Simulation summary

bond scission of adsorbed Zn(C2H5)Cl that gives Zn(C2H5)* and Cl* on rhodium (111); rev-vdW-DF2 (remark: this method missed its lab check; no saddle, as the path falls straight to the products; a reactant or product has no intact minimum); energy of the proposed path's top relative to the gas-phase reactant: -1.76 eV
bare (0001)-oriented ruthenium surface, Hf atom (bonded to 4 Br, and to 4 Ru of the surface) of intact adsorbed HfBr4, coverage 0.99 per nm²; PBEsol ΔSCF on r2SCAN+rVV10 geometries (remark: its lab check passed, but had no case like this; its calibration, in a metal, may not carry over; less sure for a transition metal in a compound); core-level Hf 4f7/2 binding energy (from the Fermi level, calibrated to one measured line): 15.13 eV
C-type Y2O3, diffusion of the Ge_Y-Vac_Y complex, path: the lowest for long-range travel, charge -2; DFT-r2SCAN (remark: not checked against measurements); migration barrier: 2.56 eV
gas-phase reaction e + V(SH)3 → SH⁺ + V(SH)2 + 2e; PBE0-D3(BJ)//ωB97X-D3(BJ) (remark: not checked against measurements); thermochemical threshold energy at 0 K: 13.26 eV
Si, N-vacancy complex (NSi–VSi), charge +1, C3v symmetry, atom: the defect's N, with 3 Si as neighbours; DFT-r2SCAN; single-atom (Einstein) wavenumber (stiffest axis, with all other atoms held): 609 cm-1; single-atom (Einstein) wavenumber (middle axis, with all other atoms held): 608 cm-1; single-atom (Einstein) wavenumber (softest axis, with all other atoms held): 340 cm-1
GaN, Cr substitutional on Ga (CrGa), net spin 2 μB at charge +1 and 3 μB at charge 0; DD-r2SCAN (remark: such values missed their lab check); relaxation energy (charge +1, from the geometry of charge 0): 0.77 eV; Huang Rhys factor (charge +1, from the geometry of charge 0): 12; effective phonon energy (charge +1, along the +1/0 configuration coordinate): 58 meV; relaxation energy (charge 0, from the geometry of charge +1): 0.81 eV; Huang Rhys factor (charge 0, from the geometry of charge +1): 14; effective phonon energy (charge 0, along the +1/0 configuration coordinate): 56 meV
amorphous mixed oxide of indium, gallium and zinc in the atomic proportions 1:1:2, In atom (bonded to 5 O at 2.05 to 2.13 Å), defect-free, quenched sample 5; r2SCAN with semicore states (remark: such values missed their lab check, which had only other elements; a learned potential made the glass); quadrupole coupling C_Q of ¹¹⁵In: -200 MHz
gaseous SO2(OH)⁻, singlet, anion of: hydroxodioxosulfur; ωB97X-D3(BJ); shortest S-O distance (center to ligand): 1.475 Å; longest S-O distance (center to ligand): 1.723 Å; smallest O-S-O angle: 99 degrees; largest O-S-O angle: 112 degrees
gas-phase dissociation ZrCl4(NCMe)⁻ (in loosely held pieces) → ZrCl3(NCMe) + Cl⁻, NCMe: acetonitrile; ωB97M-V//ωB97X-D3(BJ) (remark: not checked against measurements); dissociation energy at 0 K: 2.43 eV
the reaction SiCl3I* → SiCl3* + I* on Si-terminated hexagonal MoSi2(10-11); rev-vdW-DF2 (remark: this method missed its lab check); activation barrier from the adsorbed reactant: 0.32 eV; energy of the transition state relative to the gas-phase reactant: -0.22 eV
low quartz (SiO2), B–C defect pair (BSi–CO), charge 0, spin 1/2, about C1 symmetry, nucleus: O with 1 B at 1.36 Å and 1 Si at 1.62 Å, 2.55 Å from the atom with the most spin; PBEsol on HSE06 geometries; isotropic ¹⁷O hyperfine coupling a: -7.57 MHz; axial ¹⁷O hyperfine coupling b (A∥ = a + 2b): -3.79 MHz; quadrupole coupling eQVzz/h of ¹⁷O: -4.97 MHz; net spin on the atom (in its Voronoi cell): 0.022 electrons
gas-phase reaction Mo(NH2)5 → Mo(NH2)4 + NH2; ωB97M-V//PBE0-D3(BJ) (remark: not checked against measurements); bond dissociation enthalpy at 298 K: 247.5 kJ/mol; Gibbs energy of reaction at 298 K and 1 bar: 206 kJ/mol; Gibbs energy of reaction at 500 K and 1 bar: 179 kJ/mol; Gibbs energy of reaction at 700 K and 1 bar: 153 kJ/mol
HBr attack on a TaO(OH)2-OTaO(OH)2 cluster representing Ta2O5 with Ta–O bond rupture in aqueous medium, 3 further explicit waters, etchant at 1 mol/L, its parts already together, a path on which the metal first binds the new group; r2SCAN-D4/SMD//B3LYP-D4 (remark: this method missed its lab check; the metal has fewer neighbors than in many solids, so may react far more easily than its film; the metal may hold too few waters; ωB97M-V's barriers on metals are below measured ones; forms with a further bridge, which can be much lower, were left out); Gibbs energy barrier at 25 °C (largest rise from the reactants or any minimum reached first, even off the path): 60.5 kJ/mol; log10 of the Eyring rate per bond in s⁻¹ (25 °C, 1 mol/L of preassociated etchant): 2.2
Pt (111), bare, reaction MoOF4 → MoF4* + O*, 1.07 nm² cell; r2SCAN+rVV10 (remark: its electronic state is in doubt); Bader charge of the reacting Mo atom at the transition state: 2.57 e; Bader charge of the reacting O atom at the transition state: -0.81 e
GeAsSe [Pnna], interstitial Co; r2SCAN+rVV10 with HSE06 band edges (remark: a lower state may be missing; less sure for a partly filled d or f shell); transition level above valence band (+2/+1): 0.57 eV; transition level below conduction band (+2/+1): 1.70 eV
amorphous oxide of Ga and Zn in the atomic ratio 1:1, O atom (bonded to 1 Ga and 2 Zn at 1.80 to 2.03 Å), defect-free, quenched sample 2; HSE06 on r2SCAN geometries (remark: such values missed their lab check; a learned potential made the glass); quadrupole coupling C_Q of ¹⁷O: 5.21 MHz
gas-phase dissociative ionization e⁻ + CF3COMe → CF3⁺ + CH3CO + 2 e⁻, parent molecule: 1,1,1-trifluoroacetone; PBE0-D3(BJ)//ωB97X-D3(BJ); thermochemical threshold energy at 0 K: 12.53 eV
gas-phase electron-impact dissociative ionization SiCl2Br2 + e⁻ → Cl⁺ + SiClBr2 + 2e⁻; B2GP-PLYP-D3(BJ)//ωB97X-D3(BJ) (remark: not checked against measurements); thermochemical threshold energy at 0 K: 17.36 eV
the aqueous cleavage of the Si-O bond of Si(CH3)3-OSiH3 (a cluster model of a low-k organosilicate) by water (helped by acetic acid), 3 further explicit waters, etchant at 1 mol/L, direct path with no adduct; ωB97M-V/SMD//B3LYP-D4 (remark: this method missed its lab check); Gibbs energy of the reactant complex relative to the separated reactants (25 °C): 22.4 kJ/mol; Gibbs energy of the transition state relative to the separated reactants (Si-O forms, Si-O breaks and H transfer, 25 °C): 101.2 kJ/mol; Gibbs energy of the product complex relative to the separated reactants (25 °C): 35.6 kJ/mol
W (110), bare, reaction [C4H9O3P]H* + MoO2Cl2 → [C4H9O3P]MoOCl2(OH)* at a full inhibitor layer of butylphosphonic acid (bound by BuPO3H2 → PC4H10O3* + ½ H2; 5.4 per nm²), less one molecule per cell,, 1.48 nm² cell, gas at 10 Pa; transition-state theory on r2SCAN+rVV10 (remark: not checked against measurements; from a constrained structure, not a true saddle; its electronic state is in doubt; the reference layer relaxed to a lower form; the top may be a constrained point on the way into the layer; with estimated vibrations); log10 of the reaction probability per collision (400 °C): 0.0
amorphous SiO2 on β-Ga2O3(001), mean line of the regular Ga atoms inside the β-Ga2O3 in a stack; PBEsol ΔSCF on HSE06 geometries (remark: one small model of the interface); difference of the Ga 2p binding energy from that of gaseous GaCl3 (the solid's counted from the valence band maximum of β-Ga2O3, and the gas's from the vacuum level): -10.53 eV
surface-hydroxylated m-HfO2(-111) (2.3 OH_t and 2.3 OH_br per nm²), C atom (in C8H13HfO; bonded to 3 C and Hf) of the adsorbed product of the step O-H* + Hf(MeCp)2Me(OMe) → O-Hf(MeCp)Me(OMe)* + MeCpH, coverage 0.76 per nm²; PBEsol ΔSCF on r2SCAN+rVV10 geometries (remark: not checked against measurements; the product may have lower forms); core-level C 1s binding-energy shift (relative to C bonded to 3 C and Hf in gaseous Hf(MeCp)2Me(OMe)): -0.21 eV
decomposition of adsorbed CH3N(C)CH3 to adsorbed N(CH3)2 and adsorbed atomic carbon on Al/Rh-terminated RhAl(110); optB88-vdW//rev-vdW-DF2 (remark: the same calculation in rev-vdW-DF2 missed its lab check); activation barrier from the adsorbed reactant: 1.74 eV
diamond-cubic Ge [Fd-3m], Mg on Ge's site; DFT-r2SCAN; distance from the Mg atom to its nearest neighbour, Ge (charge 0): 2.50 Å; displacement of the Mg atom from the lattice site (charge 0): 0.23 Å; distance from the Mg atom to its nearest neighbour, Ge (charge -1): 2.49 Å; displacement of the Mg atom from the lattice site (charge -1): 0.19 Å